DFT results

r2SCAN gives RbScSnBr<sub>6</sub> (P312, no. 149) a mean electronic relative permittivity of 3.425 and a long-wavelength refractive index (mean over directions) of 1.851.
LDA predicts that Sr<sub>6</sub>AlFeO<sub>2</sub> (Fm-3m, no. 225) has a density of states within about 0.2 eV of the Fermi level of 1.247 states/eV per atom, a spin polarisation near the Fermi level of -53.76 % and a largest spin moment on one atom of 2.786 μB.
r²SCAN+D3(BJ)-ATM gives MgIn<sub>2</sub>SnN<sub>4</sub> (I-42m, no. 121) a lowest optical phonon at the zone centre (negative if imaginary) of 137.8 cm⁻¹.
TPSSh predicts that CaMgPH (P4/nmm, no. 129) has a theoretical smallest direct gap of 2.099 eV.
HSEsol predicts that Ti4CAs2N (P-3m1) has a density of states within about 0.2 eV of the Fermi level of 0.372 states/eV per atom.
PET-MAD-S 1.6 (machine-learned potential) predicts that Ta<sub>3</sub>Mo<sub>5</sub> (Cmmm, no. 65) has a bulk modulus of 182 GPa.
r2SCAN predicts that Sc4AsSe3 (Cmmm) (+2% biaxial strain in the (001) plane) (remark: without LO-TO splitting) has a top optical phonon of 257 cm-1.
PBEsol predicts that Mg<sub>3</sub>Hg<sub>2</sub>O<sub>5</sub> (C2/m, no. 12) has a density of states within about 0.2 eV of the Fermi level of 0.144 states/eV per atom, a shear modulus (Hill average) of 25.42 GPa, a Young's modulus (Hill average) of 71.73 GPa, a Poisson's ratio (Hill average) of 0.411, a longitudinal speed of sound in a polycrystal of 4.556 km/s and a transverse speed of sound in a polycrystal of 1.774 km/s.
OFR2 gives ZrC (P6/mmm, no. 191) (on the lattice of ZrO) a density of states within about 0.2 eV of the Fermi level of 0.653 states/eV per atom.
r2SCAN predicts that CsRbSn2F6 (Amm2) has a hole mass (harmonic mean over directions) of 0.904 m_e.
r2SCAN predicts that FeCN<sub>2</sub> (R-3m, no. 166) has a largest spin moment on one atom of 3.495 μB.
PBEsol gives YRu<sub>2</sub>Cu<sub>2</sub>C (P4/mmm, no. 123) a density of states within about 0.2 eV of the Fermi level of 0.713 states/eV per atom, a shear modulus (Hill average) of 60.89 GPa, a Young's modulus (Hill average) of 165.0 GPa, an elastic constant C11 of 389.9 GPa, an elastic constant C12 of 95.41 GPa and an elastic constant C13 of 132.2 GPa.